| Formula | Space group | Theory | Result |
|---|---|---|---|
| C5H3Ag2N3O5 | P21/c, No. 14 | r2SCAN+rVV10 | electron occupation of the 2p subshell per nitrogen atom 2.8; occupied N 2p band centre relative to the VBM -5.96 eV; electron occupation of the 1s subshell per hydrogen atom 0.6; occupied H 1s band centre relative to the VBM -6.67 eV |
| Sr2ZnScO5 | Cmc21, No. 36 | DFT (r2SCAN) | free-carrier plasma frequency 1.16 eV; root-mean-square Fermi velocity 1.13 ×10⁵ m/s; interconnect figure of merit ρλ 46.3 ×10⁻¹⁶ Ω m²; lowest Drude plasma frequency 0.88 eV; maximum Drude plasma frequency 1.45 eV; ρλ product along the best axis 29.7 ×10⁻¹⁶ Ω m² |
| KRuHCl6 | P-1, No. 2 | r2SCAN+rVV10 | distance to the convex hull 44 meV/atom; cohesive energy 3.07 eV per atom; density 2.89 g/cm³ |
| Ba2Pt6ZnSn | C2/m | DFT (r2SCAN) | real part ε_1 of the complex permittivity for 633 nm light 4.5; imaginary dielectric function ε_2(633 nm) 21 |